{"formula": "dissociation of adsorbed Al(CH3)BrCl into adsorbed Al(CH3)Br and Cl on the Al/Sc-terminated Al3Sc(111) surface", "xc": "harmonic transition-state theory on rev-vdW-DF2", "remark": "this method missed its lab check on barriers", "log10(k1/s⁻¹), forward step, T = 200 °C": 10.9, "log10(k1/s⁻¹), forward step, T = 300 °C": 11.2, "log10(k1/s⁻¹), forward step, T = 400 °C": 11.3, "lg(k_rev/s⁻¹) at 300 °C, site-normalised, unit coverages": 9.9, "log10 of the reactive sticking probability at 300 °C": 0.0}
{"formula": "amorphous SiO2 surface with an OH density of 4.1 nm⁻²", "case": "reaction O-[C3H9Si]* + TaCl5 → O-TaCl4* + [C3H9Si]Cl at a full inhibitor layer of (dimethylamino)trimethylsilane (bound by SiMe3(NMe2) + H* → SiC3H9* + C2H7N; 2.8 per nm²), less one molecule per cell,, A = 1.45 nm², P = 10 Pa", "xc": "transition-state theory on ωB97M-V//r2SCAN+rVV10", "remark": "not checked against measurements; one patch of a glass that a learned potential made; the slab has a lower form; with estimated vibrations", "log10 of the site-normalised net rate (s⁻¹) at 250 °C, parallel reactions not considered": -7.2, "log10 of the site-normalised net rate (s⁻¹) at 400 °C, parallel reactions not considered": -5.7, "log10 of the site-normalised net rate (s⁻¹) at 550 °C, parallel reactions not considered": -4.8}
{"formula": "Si(100)-(2×1), with one H on each dimer atom", "case": "reaction Hacac → C5H8O2* (in which the surface's Si-Si bond parts; Hacac = acetylacetone (enol)), 1.18 nm² cell", "xc": "HSE06-D3(BJ)//r2SCAN+rVV10", "remark": "r2SCAN+rVV10 missed its lab check on barriers", "Ea from the adsorbed state [eV]": 1.47, "transition-state energy referenced to the reactants at infinite separation [eV]": 1.04}
{"formula": "(0001) surface of β-Si3N4 covered by 6.0 NH2 and 6.0 NH per nm²", "case": "reaction N-H* + N-SiH2(NEt2)* → (N)2SiH2* + HNEt2 (later ligand exchange; following N-H* + SiH2(NEt2)2 → N-SiH2(NEt2)* + HNEt2; the grafted Si is bonded to one NH of the surface), 1.50 nm² surface cell", "xc": "ωB97M-V//r2SCAN+rVV10 with a CCSD(T) cluster correction", "remark": "r2SCAN+rVV10 missed its lab check on barriers", "reaction barrier [eV]": 2.03, "Ea,rev (from adsorbed products) [eV]": 1.78}
{"formula": "conversion of adsorbed RhCl(CO)2 and adsorbed AlH2 into adsorbed Rh(CO)2 and adsorbed AlH2Cl on Al/Rh-terminated RhAl(110)", "xc": "rev-vdW-DF2", "remark": "this method missed its lab check; the saddle is only one stage's, and another may be higher; DFT didn't follow the whole path; the saddle is mainly another motion than the bond's breaking", "reaction barrier referenced to the separately adsorbed reactants [eV]": 0.38}
{"formula": "Mo3Al", "sg": "Pm-3n, no. 223", "case": "off-center O on Al's site", "xc": "DFT-PBEsol", "remark": "not checked against measurements", "relative formation energy of O (most stable site = 0) under extreme Mo-rich conditions, at which a native defect forms at no energy cost [eV]": 0.37, "relative formation energy of O (most stable site = 0) under extreme Al-rich conditions, at which a native defect forms at no energy cost [eV]": 2.41, "ΔEf relative to the most stable O site (midpoint chemical potentials) [eV]": 1.39}
{"formula": "cleavage of the Si–N bond of the silicon nitride cluster model SiF3-NH2 by HF in aqueous solution", "case": "3 extra explicit H2O, [etchant] = 1 M, associative alternative to the lowest pathway found", "xc": "DLPNO-CCSD(T)/CBS//B3LYP-D4 plus ωB97M-V/SMD solvation", "remark": "this method missed its lab check; a structure keeps a stray imaginary mode; ωB97M-V's Si-N barriers are far below those from measured etch rates", "effective activation Gibbs energy at 25 °C (maximum rise above the lowest preceding minimum, reactants included) [kJ mol⁻¹]": 78.0}
{"formula": "2H-WSe2", "sg": "P63/mmc", "case": "Bi on W's site", "xc": "r2SCAN+rVV10", "Q_Bader(Bi), q = -2 [e]": 1.05}
{"formula": "gaseous GeF(OH)", "case": "name: fluoro(hydroxo)germanium", "xc": "ωB97X-D3(BJ)", "stockholder (Hirshfeld) charge on Ge [e]": 0.45, "stockholder (Hirshfeld) charge on F [e]": -0.28, "OH group charge (Hirshfeld) [e]": -0.17}
{"formula": "CH3C(N)NC(CH2)CH2O adsorbed on Cu(111)", "xc": "rev-vdW-DF2", "adsorbate net charge from Bader charge analysis [e]": -1.43, "ΔΦ (after minus before adsorption) at one adsorbate per 0.9 nm² [eV]": -0.97, "wavenumber of the stiffest harmonic adsorbate mode [cm⁻¹]": 3141}
{"formula": "aqueous cleavage of the Ta-N bond of TaO(OH)2-NHTaO(OH)2 (a cluster model of the oxidised surface of a nitride of Ta) by HO2⁻ (keeping its O-O bond)", "case": "1 M etchant, 3 more waters treated explicitly, bond from the metal to the incoming group forms first", "xc": "ωB97M-V/SMD//B3LYP-D4", "remark": "this method missed its lab check; the change with temperature is unreliable; a lower path may exist; the metal has fewer neighbors than in many solids, so may react far more easily than its film; the metal may hold too few waters; ωB97M-V's barriers on metals are below measured ones; forms with a further bridge, which can be much lower, were left out", "Gibbs energy of activation at 80 °C taken as the largest increase from the reactants or any preceding minimum on or off the reaction path [kJ mol⁻¹]": 55.1, "common logarithm of the transition-state theory (TST) rate per bond per second in 1 molar etchant at 80 °C": 4.7}
{"formula": "Re3B", "sg": "Cmcm, no. 63", "case": "structure optimized with r2SCAN, axes chosen so that b > c > a", "xc": "DFT-PBEsol", "⟨vF⟩ [×10⁵ m/s]": 4.91}
{"formula": "wurtzite ZnO with 8.33% Li and 8.33% In on the cation sublattice", "case": "unstressed single-domain crystal, disorder represented by a single Zn40Li4In4O48 quasirandom cell", "xc": "DFT (LDA)", "remark": "not checked against measurements; the gap is narrow, which makes responses unsure", "e33 piezoelectric coefficient [C/m2]": 1.29, "e31 piezoelectric coefficient [C/m2]": -0.77, "e15 piezoelectric coefficient [C/m2]": -0.54, "clamped-film piezoelectric coefficient e31,f [C/m2]": -1.51}
{"formula": "4H-SiC", "case": "(O(C)–As(Si)) defect complex, lowest-energy structure taken separately for each charge", "xc": "DD-r2SCAN", "remark": "not checked against measurements", "relaxation volume at charge +2, Fermi level at the top of the valence band [Å3]": 3.1, "relaxation volume ΔV_rel of the +2 charge state, Fermi energy at the conduction band edge [Å3]": 4.1, "slope of defect formation energy vs. (001) biaxial tensile strain, charge state +2, Fermi level at VBM [meV/%]": -202, "rate of change of the formation energy with uniaxial-stress tensile strain along [100], q = +2, Fermi energy at the valence band edge, lowest value over orientations [meV/%]": -120, "strain coefficient of the formation energy (tension positive) for uniaxial loading along [100] with free lateral relaxation, most positive over orientations, charge +2, Fermi level at EV [meV/%]": -1}
{"formula": "hydrogenated amorphous silicon carbon nitride (SiCN:H) with 39 at.% H (model composition Si36N22C28H54)", "case": "reaction Si-C + H2S → Si-SH + H-C of one molecule with one Si-C bond, attack on Si bonded to 2 N and 2 C, cleaving one 1.92 Å bond to C that carries 1 H and 3 Si, at 93°, 102° and 146° to that bond, site chosen for low TS energy", "xc": "r2SCAN+rVV10", "remark": "barely checked against measurements; the glass is a bond-switching model; probably about 0.2 eV too low, to judge by coupled cluster on molecules; a higher saddle may lie on the way", "transition state energy ETS (referenced to the free gas and pristine glass) [eV]": 0.63, "activation barrier ΔE‡ referenced to the molecule's most stable precursor state at the bond [eV]": 1.10}
{"formula": "reaction Ru(C6H6)(tmm)(g) + 8 H2O(g) → Ru(s) + C6H6(g) + 4 CO2(g) + 11 H2(g)", "case": "tmm: trimethylenemethane", "xc": "CCSD(T) with measured sublimation enthalpies", "ΔrH(298 K) [eV]": 1.93}
{"formula": "polar orthorhombic HfO2", "sg": "Pca21, no. 29", "case": "(V(O)–N(O)) defect complex, in the lowest-energy configuration along its migration path", "xc": "DFT-PBEsol", "remark": "a rival form or path lies close; not checked against measurements", "relaxation volume at charge +1, Fermi level at the top of the valence band [Å3]": 1.4, "relaxation volume ΔV_rel of the +1 charge state, Fermi energy at the conduction band edge [Å3]": 3.2}
{"formula": "Cr-doped monoclinic ZrO2 (P21/c) with Cr on 6.25% of cation sites and charge-compensating vacancies on 1.56% of O sites", "case": "zero external stress, random alloy modelled by one Zr30Cr2O63 SQS", "xc": "HSE06 on r2SCAN+rVV10 geometries", "remark": "not checked against measurements", "calculated bandgap (counting any defect levels) [eV]": 4.04}
{"formula": "reaction C2H2* → 2 CH* on Si-terminated C49-TiSi2(021) (axes a < c < b)", "xc": "rev-vdW-DF2", "carbon–carbon distance in the transition structure (bond being broken) [angstrom]": 1.89, "ν_imag of the transition state (magnitude, slab frozen) [cm⁻¹]": 453, "net Bader charge of the adsorbate at the transition state [e]": -2.46, "ΔZPE‡ (forward) [eV]": -0.10}
{"formula": "amorphous In-Ga-Zn oxide (In:Ga:Zn = 1:1:2)", "case": "Ga atom (bonded to 5 O; 3.69 Å from the defect) at interstitial H (charge -1; as a hydroxyl; nearest metals Zn at 2.4 Å, Zn at 2.5 Å, Zn at 2.6 Å, In at 2.8 Å and Zn at 3.1 Å)", "xc": "HSE06 on r2SCAN geometries", "remark": "such values missed their lab check; a learned potential made the glass; it may ionize in a larger cell; metals trap two of the electrons, and in HSE06 such forms are almost never as stable as charge +1", "gallium-71 quadrupolar coupling C_Q [MHz]": -11.7}
{"formula": "molybdenite (MoS2)", "sg": "P63/mmc, no. 194", "case": "Rh(Mo)", "xc": "r2SCAN+rVV10", "remark": "this charge state isn't settled", "Q_Bader(Rh), q = +1 [e]": 0.43, "Q_Bader(Rh), q = 0 [e]": 0.38}
{"formula": "first transition state in the aqueous cleavage of the Si-O bond of Si(OH)2F-OSiH3 (a cluster model of SiO2) by acetic acid", "case": "3 further explicit waters, etchant at 1 mol/L, associative path; at this point: Si-O forms and 2 H transfers", "xc": "B3LYP-D4/C-PCM", "internuclear distance of the scissile Si–O bond to the leaving group [angstrom]": 1.638, "imaginary-mode frequency νi (magnitude) [cm⁻¹]": 615, "Si···O distance for the bond being formed [angstrom]": 1.947, "∠(forming bond, bond to LG) [°]": 88}
{"formula": "hydrogen interstitial (H_i) in a-In-Ga-Zn-O with In:Ga:Zn = 1:3:6", "case": "q = -1, d(H–Zn) = 1.62 Å, 1.83 Å, d_min(H···O) = 2.60 Å", "xc": "DFT (r2SCAN)", "remark": "a learned potential made the glass; this method's wavenumbers just missed their lab check", "ω_max of H (harmonic) [cm⁻¹]": 1535, "Bader net charge on hydrogen [e]": -0.44}
{"formula": "amorphous In-Ga-Zn oxide (In:Ga:Zn = 1:3:2)", "case": "O atom (bonded to 1 In, 1 Ga and 1 Zn at 1.83 to 2.13 Å), defect-free, quenched sample 7", "xc": "HSE06 on r2SCAN geometries", "remark": "such values missed their lab check; a learned potential made the glass", "¹⁷O quadrupolar coupling constant C_Q [MHz]": 4.98}
{"formula": "hexagonal La2O3", "sg": "P-3m1, no. 164", "case": "Cr(La), chemical potentials referenced to the elemental phases", "xc": "hybrid DFT (HSE06)", "remark": "a hybrid suits this metal reservoir poorly; not checked against measurements", "defect formation energy E^f for a mid-gap Fermi level [eV]": 4.49, "energetically most favorable charge state, Fermi level halfway between VBM and CBM [e]": 1, "formation energy at the VBM for charge state +3 [eV]": -0.42, "formation energy at the VBM for charge state +2 [eV]": 0.54, "formation energy at the VBM for charge state +1 [eV]": 1.86, "formation energy at the VBM for charge state 0 [eV]": 4.70}
{"formula": "isolated Ni atom on suspended pristine single-layer h-BN", "xc": "RPBE on r2SCAN+rVV10 geometries", "remark": "not checked against measurements", "cross-layer diffusion barrier starting at the landing site [eV]": 4.95}
{"formula": "the reaction NiF* → Ni* + F* on Ni-terminated δ-Ni2Si(100) (axes b < a < c)", "xc": "optB88-vdW//rev-vdW-DF2", "remark": "the same calculation in rev-vdW-DF2 missed its lab check; the saddle is mainly another motion than the bond's breaking", "barrier height from the adsorbed reactant to the transition state [eV]": 0.14}
{"formula": "gas-phase DEA reaction RuCl(CO)4 + e⁻ → Ru(CO)4 + Cl⁻", "xc": "PBE0-D3(BJ)//ωB97X-D3(BJ)", "remark": "not checked against measurements", "thermodynamic energy threshold E_thr at 0 K [eV]": -0.68}
{"formula": "polar o-HfO2 with 3.12% of the cations replaced by Mg and 1.56% of the O sites left vacant as compensation", "case": "(001)-oriented film at +1% epitaxial strain, biaxial, one Hf31MgO63 special quasirandom structure, uniform switching through the Pbcm phase, oxygen ions passing through the cation planes", "xc": "r2SCAN+rVV10", "remark": "this method missed its lab check; real films switch at far lower fields", "Ec,int from the path's maximum slope, forward direction [MV/cm]": 17.2, "Ec (intrinsic, max. path slope, backward) [MV/cm]": 17.2}
{"formula": "Ni2ZnGe", "sg": "Fm-3m", "case": "r2SCAN structure", "xc": "PBEsol + Boltzmann transport with a constant relaxation time", "remark": "the same calculation in r2SCAN missed its lab check on Hall coefficients for a constant mean free path", "295 K ordinary Hall coeff. (low field, − for electrons, + for holes) [×10⁻¹⁰ m³/C]": 0.455}
{"formula": "gaseous W(CO)2(NO)⁺", "case": "singlet, cation of: dicarbonyl(nitrosyl)tungsten", "xc": "ωB97X-D3(BJ)", "vibrational zero-point energy [eV]": 0.698, "lowest harmonic frequency [cm⁻¹]": 92, "highest harmonic frequency [cm⁻¹]": 2223}
{"formula": "CH3CH2CH3 adsorbed on Hf/N-terminated HfN(100)", "xc": "detailed balance with unit sticking on rev-vdW-DF2", "remark": "this method missed its lab check on binding energies; the program warned about an electronic state", "log10 k_des (s⁻¹) at 200 °C": 11.8, "log10 k_des (s⁻¹) at 300 °C": 12.4, "log10 k_des (s⁻¹) at 400 °C": 12.8}